Simulation summary

[r2SCAN+rVV10] amorphous hafnium lanthanum titanium oxide (La/(Hf+La+Ti) = 0.23, Ti/(Hf+La+Ti) = 0.2) (remark: a learned potential made the glass): density (d) = 7.608 g/cm^3, modulus of elasticity = 115 GPa, mean cation coordination number = 6.41, average bond length d_avg = 2.182 Å, energy of formation ΔEf = -3.68 eV per atom
[r2SCAN with HSE06's shift] amorphous Hf36Al34Ta30 oxide (remark: a learned potential made the glass): calculated Tauc gap = 4.79 eV, optical constant n at 633 nm = 2.009
[r2SCAN with HSE06's shift] amorphous indium tin hafnium zinc oxide (Sn/(In+Sn+Hf+Zn) = 0.29, Hf/(In+Sn+Hf+Zn) = 0.22, Zn/(In+Sn+Hf+Zn) = 0.05) (remark: a learned potential made the glass): optical constant n at 633 nm = 2.082
[r2SCAN] amorphous Co–B–P (75 at.% Co, 13 at.% B and 12 at.% P) (remark: a learned potential made the glass): density (d) = 8.054 g/cm^3, mean coordination number = 11.9, average bond length d_avg = 2.424 Å, energy of formation ΔEf = -0.0562 eV per atom
[r2SCAN+rVV10] amorphous Ge–As–Se (28 at.% Ge, 25 at.% As and 47 at.% Se) (remark: a learned potential made the glass): density (d) = 4.478 g/cm^3, modulus of elasticity = 20.3 GPa, mean coordination number = 2.79, average bond length d_avg = 2.427 Å, energy of formation ΔEf = -0.0955 eV per atom
[r2SCAN with HSE06's shift] amorphous Ta45Ti28Ge18Si9 oxide (remark: a learned potential made the glass): calculated Tauc gap = 4.49 eV, optical constant n at 633 nm = 2.045
[HSE06] amorphous aluminum silicon scandium oxide (Si/(Al+Si+Sc) = 0.2, Sc/(Al+Si+Sc) = 0.12) (remark: a learned potential made the glass): calculated bandgap energy with band tails included = 5.52 eV
[r2SCAN+rVV10] amorphous Hf-Ti-O (cation ratio Hf:Ti = 92:8) (remark: a learned potential made the glass): density (d) = 9.044 g/cm^3, modulus of elasticity = 140 GPa, mean cation coordination number = 6.34, average bond length d_avg = 2.091 Å, energy of formation ΔEf = -3.68 eV per atom
[r2SCAN] amorphous As24Se40S36 (remark: a learned potential made the glass): dielectric constant κ (static) = 7.68
[r2SCAN] amorphous SiAlZrBON (19.4 at.% Si, 10.8 at.% Al, 3.7 at.% Zr, 3.4 at.% B, 52.6 at.% O and 10 at.% N) (remark: a learned potential made the glass): dielectric constant κ (static) = 7.31
[r2SCAN+rVV10] amorphous Ge–Si–Te–Se (5 at.% Ge, 6 at.% Si, 10 at.% Te and 79 at.% Se) (remark: a learned potential made the glass): density (d) = 4.243 g/cm^3, modulus of elasticity = 14.1 GPa, mean coordination number = 2.23, average bond length d_avg = 2.392 Å, energy of formation ΔEf = -0.0366 eV per atom
[r2SCAN] amorphous Ge–Se–S (5 at.% Ge, 35 at.% Se and 60 at.% S) (remark: a learned potential made the glass): dielectric constant κ (static) = 5.59
[r2SCAN with HSE06's shift] amorphous hafnium zirconium lanthanum oxide (Zr/(Hf+Zr+La) = 0.33, La/(Hf+Zr+La) = 0.05) (remark: a learned potential made the glass): calculated Tauc gap = 5.18 eV, optical constant n at 633 nm = 2.134
[r2SCAN with HSE06's shift] amorphous gallium tin oxide (Sn/(Ga+Sn) = 0.29) (remark: a learned potential made the glass): calculated Tauc gap = 2.65 eV, optical constant n at 633 nm = 1.955
[r2SCAN] amorphous zinc indium magnesium oxide (In/(Zn+In+Mg) = 0.28, Mg/(Zn+In+Mg) = 0.2) (remark: a learned potential made the glass): dielectric constant κ (static) = 12.2
[r2SCAN] amorphous tantalum lanthanum oxide (La/(Ta+La) = 0.16) (remark: a learned potential made the glass): dielectric constant κ (static) = 18.8